Formula; Case; Functional; Remark; Result
SiOCH, modeled as methylated amorphous SiO2 with 2.8 Si-CH3 and 1.4 OH per nm²; "reaction O-H* + Ir(acac)3 → O-Ir(acac)2* + Hacac (Ir(acac)3 = tris(acetylacetonato)iridium) at a full inhibitor layer of (dimethylamino)trimethylsilane (bound by SiMe3(NMe2) + H* → SiC3H9* + C2H7N; 0.7 per nm²), at a gas pressure of 10 Pa, in a 1.45 nm² simulation cell"; transition-state theory on r2SCAN+rVV10; "not checked against measurements; crowded by its periodic images; one patch of a glass that a learned potential made; the slab may have a lower form; with estimated vibrations"; "log10 of the net rate per site in s⁻¹ at 150 °C, ignoring competing reactions -25.9; log10 of the net rate per site in s⁻¹ at 250 °C, ignoring competing reactions -20.9; log10 of the net rate per site in s⁻¹ at 350 °C, ignoring competing reactions -17.6"
pristine W(110); "reaction MoO2Cl2 → MoO2Cl* + Cl* at a full inhibitor layer of butanethiol (bound by BuSH → C4H9S* + ½ H2; 6.1 per nm²), less one molecule per cell,, A = 1.48 nm² per cell"; optB88-vdW//r2SCAN+rVV10; "not checked against measurements; the inhibitors move aside, over an unknown barrier; the reference layer relaxed to a lower form; the top may be a constrained point on the way into the layer"; transition-state energy relative to the separated reactants -0.97 eV
bare Ru(0001); "bis(acetylacetonato)dicarbonylruthenium adsorbed on a full inhibitor layer of butanethiol (bound by BuSH → C4H9S* + ½ H2; 5.7 per nm²), less one molecule per cell,, 1.57 nm² cell"; r2SCAN+rVV10; not checked against measurements; molecular adsorption energy (negative if bound) -0.77 eV
bare cubic TaN(100), distorted; "reaction HfCl4 → HfCl3* + Cl* at a full inhibitor layer of bis(dimethylamino)dimethylsilane (bound by SiMe2(NMe2)2 → SiC4H12N* + C2H6N*; 1.3 per nm²), 1.54 nm² cell"; r2SCAN+rVV10; the ideal slab's distortion is peculiar to this cell; "Hf–Cl distance of the forming or breaking bond in the activated complex 3.77 Å; Hf–N distance of the forming or breaking bond in the activated complex 2.03 Å; Cl–Ta distance of the forming or breaking bond in the activated complex 3.03 Å"